Computed values

compound; space group; system; theory; remark; result
RhPtPd4 intermetallic; C2/m; (001) facet, 4.2 Å thick; DFT-PBEsol; -; D(E) averaged from about 0.2 eV below to about 0.2 eV above E_F 2.219 states/eV per atom
HfZr2Co3 intermetallic; P-3m1; (10-10) facet, 11.5 Å thick; DFT-HSE06; -; "D(E) averaged from about 0.2 eV below to about 0.2 eV above E_F 0.388 states/eV per atom; spin polarisation in the vicinity of the Fermi level 20.29 %; largest local magnetic moment (spin contribution) 1.710 Bohr magnetons"
Hf2TiNbN4 (hafnium titanium niobium nitride); I-4m2; (100) facet, 11.0 Å thick; BEEF-vdW; -; D(E) averaged from about 0.2 eV below to about 0.2 eV above E_F 0.421 states/eV per atom
Zr2Ga intermetallic; P6_3/mmc; (10-10) facet, 12.5 Å thick; r2SCAN+D3(BJ); -; D(E) averaged from about 0.2 eV below to about 0.2 eV above E_F 1.138 states/eV per atom
VCrRuGa intermetallic; F-43m; (110) facet, 6.3 Å thick; DFT-r2SCAN; doubtful; "D(E) averaged from about 0.2 eV below to about 0.2 eV above E_F 0.656 states/eV per atom; spin polarisation in the vicinity of the Fermi level 3.32 %; largest local magnetic moment (spin contribution) 3.537 Bohr magnetons"
(11-20) Nb2V2CN3 surface; P3m1; 5.8 Å thick; DFT-HSE06; doubtful: the cells may be in different spin or electronic states, so their differences needn't come from the stated change; D(E) averaged from about 0.2 eV below to about 0.2 eV above E_F 0.071 states/eV per atom
Au3Ag2In intermetallic; P-6m2; (11-20) facet, 5.9 Å thick; DFT-HSE06; doubtful; D(E) averaged from about 0.2 eV below to about 0.2 eV above E_F 0.223 states/eV per atom
Mg4PdAl intermetallic; I422; -; DFT-PBEsol; -; D(E) averaged from about 0.2 eV below to about 0.2 eV above E_F 0.323 states/eV per atom
W2PtPd3 intermetallic; -; slab model of the (110) surface, ≈9-Å-thick layer with the outermost Pd substituted by Ni, indices in the ordered crystal's lattice basis; DFT-HSE06; -; D(E) averaged from about 0.2 eV below to about 0.2 eV above E_F 0.427 states/eV per atom
VWCr2; Fm-3m; (110) surface, 6.2 Å film; DFT-r2SCAN; -; D(E) averaged from about 0.2 eV below to about 0.2 eV above E_F 1.172 states/eV per atom
CaCu2Zn2 intermetallic; I4/mmm; -; DFT-r2SCAN; -; D(E) averaged from about 0.2 eV below to about 0.2 eV above E_F 0.441 states/eV per atom
ScCoCuIn intermetallic; F-43m; -; N12; -; "D(E) averaged from about 0.2 eV below to about 0.2 eV above E_F 0.801 states/eV per atom; average Fermi velocity 3.682 10⁵ m/s; spin polarisation in the vicinity of the Fermi level -5.24 %"
LaRuSn3 intermetallic; I4mm; (100) facet, 9.5 Å thick; DFT-r2SCAN; doubtful; D(E) averaged from about 0.2 eV below to about 0.2 eV above E_F 0.578 states/eV per atom
Ag2CuAl2 intermetallic; R-3m; (10-11) facet, 4.9 Å thick; DFT-HSE06; -; D(E) averaged from about 0.2 eV below to about 0.2 eV above E_F 0.258 states/eV per atom
BaCu4As2; R-3m; -; DFT-HSE06; -; D(E) averaged from about 0.2 eV below to about 0.2 eV above E_F 0.135 states/eV per atom
(001) AuAsTe surface; C2/m; 19.7 Å thick; DFT-r2SCAN; -; D(E) averaged from about 0.2 eV below to about 0.2 eV above E_F 0.231 states/eV per atom